Simulation summary

At the DFT-r2SCAN level, a neutral La vacancy (VLa) in PtLa [Cmcm, orthorhombic] (La-rich environment, 24 atoms per supercell) shows an E_f of 3.46 eV.
At the DFT-HSE06 level, a neutral H interstitial defect (H_i) in Ta2O5 [Cmcm, orthorhombic] (O-rich environment, 42 atoms per supercell) (remark: doubtful: it includes the strain energy of another functional's geometry) shows an E_f of 0.56 eV.
At the SevenNet-l3i5 (machine-learned potential) level, a neutral H interstitial in MgZn6O7 [R3m] (42-atom cell, from the pure elements) shows an E_f of 0.89 eV.
According to PET-OMAD-S (machine-learned potential), a neutral Ga vacancy (VGa) in ordered Ga0.25Al0.75P0.25Sb0.75 [R3m, rhombohedral] (32 atoms per supercell, pure elements as reference) has an E_f of 2.88 eV.
At the DFT-r2SCAN level, a neutral Cu vacancy (VCu) in Cu2NiMn [P4/mmm, tetragonal] (32 atoms per supercell, pure elements as reference) shows an E_f of 1.35 eV.
According to BEEF-vdW, a neutral W vacancy (VW) (next to 4 Ta and 4 W) in MoW2Ta [Pmmm, orthorhombic] (32 atoms per supercell, pure elements as reference) (remark: doubtful: it includes the strain energy of another functional's geometry) has an E_f of 3.79 eV.
According to DFT-r2SCAN, a neutral La interstitial in Mg2La3Pt2AuIn [Amm2] (36-atom cell, from the pure elements) has an E_f of 3.04 eV.
At the DFT-r2SCAN level, a neutral As vacancy (VAs) in ordered RhNiAs0.5P0.5 [P4mm, tetragonal] (24 atoms per supercell, pure elements as reference) (remark: doubtful: it includes the strain energy of another functional's geometry) shows an E_f of 3.21 eV.
At the r2SCAN+rVV10 level, a neutral Ag vacancy (VAg) in ordered Mg2.5Zn0.5Ag [Pbam, orthorhombic] (32 atoms per supercell, pure elements as reference) shows an E_f of 0.79 eV.
At the r2SCAN+SOC level, a neutral Se vacancy in Ta2InSe2S2 [Cm] (35-atom cell, from the pure elements) (remark: doubtful: it includes the strain energy of another functional's geometry) shows an E_f of 3.38 eV.
At the DFT (LDA) level, neutral antisite Ag on the La sublattice (AgLa) in AgLaMgSi2 [I-4m2, tetragonal] (25 atoms per supercell, pure elements as reference) (remark: doubtful: it includes the strain energy of another functional's geometry) shows an E_f of 3.60 eV.
According to DFT-r2SCAN, neutral antisite Pt on the Zn sublattice (PtZn) in ZnPt2Rh [I4/mmm, tetragonal] (32 atoms per supercell, pure elements as reference) has an E_f of 0.87 eV.
According to DFT-r2SCAN, a neutral Ga vacancy (VGa) (site 3 of 4) in Ga9ScY2 [P4/mmm, tetragonal] (48 atoms per supercell, pure elements as reference) has an E_f of 0.70 eV.
At the DFT-PBEsol level, a neutral Pt vacancy (site 4 of 4) in Sr3YPt8 [Cm] (36-atom cell, from the pure elements) shows an E_f of 2.17 eV.
At the DFT-r2SCAN level, a neutral Mn vacancy (VMn) (next to 12 Ni) in Ni5CoMn2 [P4/mmm, tetragonal] (32 atoms per supercell, pure elements as reference) shows an E_f of 2.92 eV.
At the DFT-r2SCAN level, a neutral Ag vacancy (next to 8 Ag, 2 Mg and 4 Y) in MgY2Ag5 [I4/mmm] (32-atom cell, from the pure elements) shows an E_f of 0.95 eV.